DFT results

When Fe₂Si (P-3m1) (double counting: fixed, bands: r2scan, kelvin: 1200) is calculated with r2SCAN+DMFT at 1200 K with a fixed double counting, paramagnetic, with an assumed rate for phonons, the paramagnet's resistivity at 1200 K by DMFT is 235 μΩ cm and the paramagnet's Seebeck coefficient at 1200 K by DMFT is -37.2 μV/K.